PET-OMAD-S (machine-learned potential) predicts that Cu$_2$SnP$_2$ (space group I$\bar{4}$2d, No. 122) has a ΔH$_f$ of 0.06 eV/atom.